First-principles data

* Ca2IrInO6 (space group C2/m): PBEsol atomic volume 12 Å³/atom